{"compound": "Rb2Np3HfO12", "space_group": "R-3m", "method": "r2SCAN+U", "atomic volume [Å^3/atom]": 18.1}